Compound, Symmetry, System, Functional, Remark, Result
ordered Sc₀.₁₂₅Al₀.₈₇₅N, Cm, "Cl at an interstitial site, chemically ordered alloy", G₀W₀@r²SCAN + r²SCAN relaxation energies, a lower state may be missing; not converged with the cell's size; the host's gap may be too narrow; the guest may have taken a host atom's site; not checked against measurements, transition level ε(2+/+) measured from the VBM 0.76 eV
"MgO(111) (hydroxylated, bridging OH: 13.1 nm⁻²)", -, "B atom (bonded to 3 Cl, and to O of the surface) of intact adsorbed BCl3, surface concentration Γ = 1.09 nm⁻²", r²SCAN on r²SCAN+rVV10 geometries, a bond of the surface opens, "ground-state partial charge on B from Bader analysis 2.11 e; Q_Bader of B (final state, incl. core-hole charge) 1.11 e; gain in QTAIM electron population of the adsorbate due to the core hole (exaggerates the charge transfer) 0.50"
hafnium oxide (HfO₂), Pca2₁, "defect pair of Ti incorporated on the Hf sublattice and Si incorporated on the Hf sublattice, +1 charge state, S = 1/2, symmetry close to C1", PBEsol on HSE06 geometries, "a lower, rearranged state exists; the electron may be partly the host's own", total spin population on the Hf atoms -0.01 electrons; total spin population on the O atoms 1.02 electrons; total spin population on the Si atoms -0.01 electrons; total spin population on the Ti atoms 0.00 electrons
bond cleavage in N₂H₄* yielding NH₂NH* and H* on the (110) facet of Mo after preadsorption of 2.3 C5H4Et per nm², -, supercell area of 1.75 nm², optB88-vdW//rev-vdW-DF2, the same calculation in rev-vdW-DF2 missed its lab check on clean surfaces' barriers; the clean surface's cell may differ in width, "TS energy shift, covered minus clean surface, gas-referenced 0.65 eV"
ordered Mg₀.₂₅Zn₀.₇₅Se, P-43m, "Ni incorporated on the Mg sublattice, chemically ordered alloy, growth conditions giving the lowest formation energy, Δμ(Ni) = -0.33 eV, Δμ(Mg) = -2.55 eV with respect to elemental Ni and Mg", r²SCAN with HSE06 band edges, the defect may not keep this charge in a larger cell; not checked against measurements, formation energy at the VBM for charge state +2 0.66 eV
"third transition state in the aqueous cleavage of the Si-H bond of Si(OH)-H on an edge of a ten-atom cage cut from silicon and capped with H, as on a (100) face (a cluster model of silicon) by water (helped by NH3)", -, "3 further explicit waters, etchant at 1 mol/L, associative path; at this point: H transfer", B3LYP-D4/C-PCM, -, distance between the central Si and the leaving H 3.411 Å; imag. freq. (abs. value) 1122 1/cm
4H-silicon carbide, -, "defect pair of O incorporated on the C sublattice and Ge incorporated on the Si sublattice, 4H polytype, charge +1, spin 1/2, on the hexagonal site of C and the quasi-cubic site of Si, about Cs symmetry, nucleus: C with 3 Si at 1.87 to 1.88 Å and 1 Ge at 1.93 Å, 1.93 Å from the atom with the most spin, mean of 2 alike", PBEsol on HSE06 geometries, -, A_iso(¹³C) 4.60 MHz; dipolar ¹³C hyperfine coupling constant T (A∥ = a_iso + 2T) 3.56 MHz; N↑ − N↓ in the atom's Voronoi cell 0.040 electrons
hexagonal La2O3, P-3m1, "C on O's site, net spin 2 μB at charge +2 and 1 μB at charge +1", r²SCAN, "one charge is never the lowest (negative U); such barriers missed their lab check, and real ones can be far lower", Marcus barrier for electron capture in charge state +2 0.25 eV
"W(110), with half a layer of O in threefold hollows (2×1)", -, "reaction WF6 → WF5* + F* (dissociative adsorption), 1.13 nm² cell", r²SCAN+rVV10, -, zero-point energy correction to the adsorption energy before reaction -0.02 eV
Si(001)-2×1 with adsorbed H on all spectator sites, -, "band of the Si-O stretch of OH bonded to Si (mixed with the bend of OH bonded to Si; motion of the slab's own bonds; the higher in wavenumber of 2 such; one mode per cell) at the reacting site after the step H2O(g) → OH* + H* (at the two atoms of one dimer (bare Si and bare Ge)), 2.4 nm² surface cell", r²SCAN+rVV10, the product may have lower forms, vibrational frequency in the harmonic approximation 884 1/cm; ω_harm (D in place of H) 838 1/cm
interstitial F at a Σ11 (113)[1-10] symmetric tilt grain boundary in C1-structured CoSi₂, -, 1 solute atom per 0.94 nm², r²SCAN, not checked against measurements; it's nearly two separate defects in one place; on the faces it's nearly two separate defects; the host has moments that may be an artifact; the fracture surfaces are metastable, "solute-induced change in the work of separation per solute atom in the Rice-Wang model, lowest-energy site on either fracture surface (negative = embrittling) -1.89 eV; ΔW_sep (solute at its lowest-energy fracture-surface site) -0.32 J/m^2; free-surface segregation energy from its most stable form, which pushes one Co off its site into an interstice, in bulk CoSi2 (negative if bound) (solute at its most stable site on either fracture surface) -3.65 eV"
ordered Hf₀.₅Zr₀.₅O₂, Pc, "defect pair of the O vacancy and W incorporated on the Hf sublattice, polar orthorhombic phase, Hf and Zr in alternate (001) planes, charge 0, spin 1, on the O site with 2 Hf and 2 Zr at a mean 2.19 Å, about C1 symmetry, nucleus: Zr with 6 O at 2.07 to 2.21 Å, 3.33 Å from the atom with the most spin", HSE, hardly checked against measurements for such a metal; the isotropic part lacks core polarization, ⁹¹Zr anisotropic hyperfine coupling constant b (A∥ = a + 2b) 1.26 MHz
amorphous Ga-Zn-O with Ga:Zn = 2:1, -, "O atom (neighbours Ga at 1.89 Å (which has 4 O), Zn at 1.91 Å (3 O), Ga at 2.03 Å (3 O); 2.69 Å from the defect) at an O vacancy (charge 0; the missing O was bonded to 2 Ga and 1 Zn; nearest metals Ga at 1.5 Å, Ga at 1.7 Å, Zn at 2.6 Å, Zn at 3.2 Å and Ga at 3.6 Å), broadening width 1 eV, energies corrected to reproduce the experimental peak in ZnO", LAK with a full core hole on r²SCAN geometries, such values missed their lab check; a learned potential made the glass, O K-edge XANES onset energy at σ = 0.25 Mb 531.92 eV; center of gravity of the O K-edge absorption from 528 to 548 eV 538.34 eV; position of the 1st of 2 absorption peaks at the O K edge 533.1 eV; energy of the 2nd of 2 peaks in the O K-edge XANES 536.4 eV
"single Ti interstitial in amorphous SiOₓ, x = 1.5", -, "total charge +1, EF halfway between the band edges, sample mean over cells with the metal at each cell's lowest-energy site", r²SCAN+rVV10 on r²SCAN geometries, not checked against measurements; the glass is a bond-switching model; charge or spin leaves the guest in some cells; the glass settled further in some cells, E_sol vs. bulk Ti 1.58 eV; incorporation energy relative to an isolated Ti atom -3.29 eV
beta-gallium oxide, -, "defect pair of Si incorporated on the Ga sublattice and Li incorporated on the Ga sublattice, charge -1, at a 4-fold site of Ga and a 6-fold site of Ga, C1 symmetry, atom: the defect's Si, with 4 O as neighbours", r²SCAN, -, "on-site force constant along the stiffest axis (all other atoms fixed) 50.1 eV/Å²; on-site force constant along the intermediate principal axis (all other atoms fixed) 39.7 eV/Å²; on-site IFC (softest axis, other atoms fixed) 36.5 eV/Å²"
interstitial hydrogen in amorphous indium gallium zinc oxide (In:Ga:Zn = 5:1:6), -, "charge +1, hydroxyl O bonded to Zn at 1.98 and 2.00 Å and In at 2.20 Å, next O at 1.6 Å from H", r²SCAN, a learned potential made the glass; this method's wavenumbers just missed their lab check, O-H stretching mode frequency (harmonic) 2889 1/cm; R_O-H 1.007 Å; Bader net charge on hydrogen 0.63 e